Crystal	Symmetry	Case	Theory	Remark	Result
TaWS4 (tantalum tungsten sulfide)	Pmmn	neutral antisite tantalum on the tungsten sublattice (Ta_{W}), supercell of 24 atoms	HISS	-	electronic DOS in a window of about ±0.4 eV centered on the Fermi energy 0.316 states/eV per atom
PoGa2Se4	I4/m	(100) surface, 11.3 Å film	DFT-PBEsol	-	valence band maximum below the vacuum level 5.45 eV
TlGaF6 (thallium gallium fluoride)	R-3	silicon atom occupying a gallium lattice site (Si_{Ga}), 1/4 substitution	DFT (LDA)	-	calculated largest gap near EF 2.802 eV; calculated energy gap between occupied and unoccupied states 0.000 eV
Y3AuAl3Ge2 (yttrium gold aluminum germanide)	P31m	strontium atom occupying an yttrium lattice site (Sr_{Y}), 1/9 substitution	DFT-PBEsol	-	electronic DOS in a window of about ±0.4 eV centered on the Fermi energy 0.438 states/eV per atom
Ca-Co-In-Sn compound Ca3CoIn3Sn2	P-62m	magnesium atom occupying a tin lattice site (Mg_{Sn}), 1/6 substitution	DFT-r2SCAN	-	cell length a 8.018 Å; unit-cell edge length c 3.976 Å; average distance from the impurity site to the 9 nearest atoms 3.198 Å; lattice volume change on a per-atom basis 0.128 %
copper germanium telluride (Cu2GeTe3)	Imm2	(010) slab, thickness t = 12.6 Å	GAM	-	electronic DOS in a window of about ±0.2 eV centered on the Fermi energy 0.160 states/eV per atom
KRhSe2	R3m	(11-20) surface, 9.6 Å film	PET-OMAD-S (machine-learned potential)	-	surface energy 0.75 J/m^2
Pt2NiSi4 (platinum nickel silicide)	R-3m	-	DFT-PBEsol	-	bulk modulus 177 GPa
Ti-Cr-Co compound Ti2CrCo	Fm-3m	-	DFT-PBEsol	-	cell length a 5.905 Å; ρ_calc 6.666 g/cc; ⟨dNN⟩ 2.557 Å; min. internuclear distance 2.557 Å
VMo	P4/nmm	(001) surface, 12.2 Å film	r2SCAN+D3(BJ)+SOC	-	E_vac − EF 3.98 eV
Cd3STe2	P3m1	(11-20) slab, thickness t = 4.4 Å	DFT-r2SCAN	-	CBM depth below vacuum 3.37 eV
Hf-Nb-Mn compound HfNbMn2	Fm-3m	-	DFT-PBEsol	-	electronic DOS in a window of about ±0.2 eV centered on the Fermi energy 0.825 states/eV per atom; average vF 3.817 10⁵ m/s; spin polarisation in the vicinity of the Fermi level -13.79 %; VRH shear modulus G 78.12 GPa; isotropic Young's modulus in the Voigt–Reuss–Hill (VRH) scheme 208.0 GPa; elastic modulus C11 381.9 GPa
InAlAsSb	Pmmn	(100) slab, thickness t = 17.5 Å	DFT-r2SCAN	doubtful	electronic DOS in a window of about ±0.2 eV centered on the Fermi energy 0.337 states/eV per atom
ordered CdS0.75Te0.25	R3m	arsenic atom occupying a sulfur lattice site (As_{S}) (site 2 of 3), 1/12 substitution	DFT (LDA)	doubtful: the moment doesn't fit the electron count, so bands are partly filled on this k-mesh	calculated energy gap between occupied and unoccupied states 0.000 eV
Sr-Ni-Ga-Sn compound Sr2Ni4Ga3Sn	C222	lead atom occupying a gallium lattice site (Pb_{Ga}) (4-fold site), 1/9 substitution	optB88-vdW	-	electronic DOS in a window of about ±0.4 eV centered on the Fermi energy 0.575 states/eV per atom
SnTi3O7 (tin titanium oxide)	P2_1/m	bismuth atom occupying a tin lattice site (Bi_{Sn}), 1/4 substitution	DFT-HSE06	doubtful	net spin magnetic moment per cell 0.500 μB; highest spin moment of any atom 0.103 μB
VRu4Ge3 (vanadium ruthenium germanide)	I4/mmm	-	PET-OMat-S (machine-learned potential)	-	cell volume per atom 13.9 Å3/atom
Ti2V2GeSi	P4mm	tantalum atom occupying a vanadium lattice site (Ta_{V}), 1/8 substitution	r2SCAN+SOC	-	electronic DOS in a window of about ±0.4 eV centered on the Fermi energy 0.552 states/eV per atom
MoReS4 (molybdenum rhenium sulfide)	Pm	2D sheet, 1 monolayer	r2SCAN+D3(BJ)	-	CBM depth below vacuum 4.43 eV
Ca2PdAl3	R-3m	neutral Al vacancy, 24-atom cell	HLE17	-	electronic DOS in a window of about ±0.4 eV centered on the Fermi energy 0.501 states/eV per atom
BaCaSb (barium calcium antimonide)	P4/nmm	-	vdW-DF2	-	electronic DOS in a window of about ±0.2 eV centered on the Fermi energy 1.776 states/eV per atom
Ni-Al compound NiAl4	I4/mmm	neutral vacant nickel site (Va_{Ni}), supercell of 45 atoms, under aluminum-rich conditions	PET-OMAD-S (machine-learned potential)	-	formation energy E_f 0.02 eV
Fe-Ir compound Fe8Ir	C2/m	-	DFT-PBEsol	-	cell length a 8.990 Å; cell parameter along the b axis 8.540 Å; unit-cell edge length c 2.827 Å; ρ_calc 10.30 g/cc; ⟨dNN⟩ 2.414 Å; average bond length from Ir to its 14 closest atoms 2.654 Å
La2O (lanthanum oxide)	P4/mmm	(110) slab, thickness t = 10.2 Å	DFT-HSE06	-	electronic DOS in a window of about ±0.2 eV centered on the Fermi energy 0.784 states/eV per atom